When a substrate-free film of 6 cation layers cut parallel to (10-10) from a wurtzite-type AlN crystal (P63mc) (3×2 cell, bare, doped with 1 Ga for Al per 92 Å² cell, dopants in the second cation layer) is calculated with PBEsol on r2SCAN+rVV10 geometries (remark: not checked against measurements), the solution energy (taking up wurtzite GaN and giving off wurtzite AlN) is 0.028 eV per Ga and the change in the vacuum level difference across the slab relative to the undoped slab (surface closer to the dopants minus surface farther away) is 0.00 eV.
We ran PBEsol on r2SCAN+rVV10 geometries on a free-standing (001) slab of monoclinic (P21/c) Hf0.5Zr0.5O2 with 6 cation layers (Hf and Zr in alternate planes, 2×1 cell, bare, doped with 2 Ga for Hf and 1 O vacancy per 53 Å² cell, dopants in the outermost cation layer at the face with the lower vacuum level before doping) (remark: not checked against measurements) and found that its E_sol per Ga (β-Ga2O3 → monoclinic HfO2) is -0.193 eV per Ga and its Δ(ΔE_vac) on doping (higher minus lower vacuum-level face of the undoped film) is -0.45 eV.